First-principles data

compound	symmetry	method	result
SrBON	P-1	DD-RSH-CAM	theoretical band gap by DD-RSH-CAM 5.96 eV
SrLa$_2$Ga$_2$ZrN$_6$	Cc	r²SCAN+rVV10	formation energy -1.24 eV/atom
Co$_8$Ga	I4/mmm	DFT-r2SCAN	largest atomic moment 1.87 μB; magnetisation 1.63 T; size of the spin polarisation at Fermi level 52 %; lead of parallel spins over the best other order 193 meV per magnetic atom
LaDyO2Cl2	P21/m	r²SCAN+rVV10	shear modulus 39 GPa; Young's modulus 101 GPa